Within r2SCAN with HSE06 band edges, manganese on the titanium site in BaTi4O9 (Pmmn, no. 59) (reduced coordinates (0.25, 0.63, 0.25), position 4e) (remark: further charges may be stable) is found to have an E_ZPL (hole capture, initial charge -1) of 2.94 eV, a Franck–Condon relaxation energy on hole trapping by the -1 charge state of 1.03 eV, a mean energy of the phonons coupled to hole capture by a centre of charge -1 of 78 meV, a S (Huang–Rhys, lower bound) for h⁺ capture at q = -1 of 13.1, a classical hole capture barrier (q = -1) of 0.88 eV and an emission maximum assuming radiative hole capture by a center of charge -1 of 1.91 eV.

The sulfur vacancy in KNbS2 (P63/mmc, no. 194) was studied in r2SCAN with HSE06 band edges, where its E_ZPL (hole capture, initial charge -1) equals 1.01 eV, its Franck–Condon relaxation energy on hole trapping by the -1 charge state equals 0.09 eV, its mean energy of the phonons coupled to hole capture by a centre of charge -1 equals 29 meV, its S (Huang–Rhys, lower bound) for h⁺ capture at q = -1 equals 3.3, its classical hole capture barrier (q = -1) equals 2.22 eV and its emission maximum assuming radiative hole capture by a center of charge -1 equals 0.92 eV.